Cs3TlW2S8 (space group Pc), (010) surface, against: water
functional: r2SCAN+rVV10
ionization potential (semilocal DFT): 5.81 eV
electron affinity at the semilocal level: 3.51 eV